Ce4Rh3 (I-43d) by PBE → formation energy -0.6 eV/atom
EuMg2Sb2 (P-3m1) by r2SCAN+rVV10 → formation energy -0.9 eV/atom
La3Lu (Pm-3m) by PBE → formation energy 0.0 eV/atom
CaLaRh2Ge2 (P4/nmm) by r²SCAN → formation energy -0.9 eV/atom
ZrGaSi (Cmcm), no spin by r²SCAN → formation energy -0.6 eV/atom
HfWAs4 (Cm) by r2SCAN+rVV10 → formation energy -0.5 eV/atom
potassium tetrafluorocuprate(II) (Cmce) by r²SCAN → formation energy -2.6 eV/atom
TiMoO2(PO4)2 (P4/n) by r²SCAN → formation energy -2.5 eV/atom
potassium hexafluorobismuthate(V) (R-3m) by r²SCAN → formation energy -2.4 eV/atom
Rb4ICl3 (Im-3m) by r2SCAN+rVV10 → formation energy -2.1 eV/atom
MgPb (P4/mmm) by r²SCAN → formation energy -0.1 eV/atom
Nb2CBi2 (P-3m1) by r²SCAN → formation energy -0.3 eV/atom
α-tin(II) sulfide by r²SCAN → formation energy -0.5 eV/atom; vs experimental value: formation enthalpy = -100 kJ/mol (298 K)
sodium hexachloroplumbate(IV) (P312) by r2SCAN+rVV10 → formation energy -1.5 eV/atom
Sr4CdRe2O12 (P-1) by r²SCAN → formation energy -2.4 eV/atom
ZnInIO6 (P321) by HSE06+D3 → formation energy -1.0 eV/atom